* NiCuZn [I4mm, tetragonal]: DFT-r2SCAN optical dielectric constant (real part, 633 nm) -7.9, Im(ε) at 633 nm 16
* Sr2PtCu [Amm2, orthorhombic]: DFT-r2SCAN optical dielectric constant (real part, 633 nm) -1.1, Im(ε) at 633 nm 13
* Y6SbTe2Se3 [C2/m, monoclinic]: r2SCAN+rVV10 optical dielectric constant (real part, 633 nm) -1.2, Im(ε) at 633 nm 5.1
* YRh3Si2 [P6/mmm, hexagonal]: DFT-r2SCAN optical dielectric constant (real part, 633 nm) 0.81, Im(ε) at 633 nm 17
* Ir2ZnGe [P4/mmm, tetragonal]: DFT-r2SCAN optical dielectric constant (real part, 633 nm) 2.9, Im(ε) at 633 nm 18
* MgTaCo2 [Fm-3m, cubic]: DFT-r2SCAN optical dielectric constant (real part, 633 nm) 14, Im(ε) at 633 nm 24
* TiZnInGa [Pmmm]: DFT-r2SCAN optical dielectric constant (real part, 633 nm) 11, Im(ε) at 633 nm 27
* Ti2Nb5Rh [Pbam, orthorhombic]: DFT-r2SCAN optical dielectric constant (real part, 633 nm) -8.5, Im(ε) at 633 nm 23